Task: estimate the one-shot HSE06 on r2SCAN+rVV10 orbitals and geometries result for a freestanding AlN thin film with (10-10) orientation and 6 cation layers derived from the wurtzite structure (P63mc) (3×2 cell, bare, doped with 1 Ga for Al per 92 Å² cell, dopants in the second cation layer) (remark: the same calculation in r2SCAN+rVV10 missed its lab check).
Answer: E_seg of Ga from mid-film, negative = favorable -0.030 eV per Ga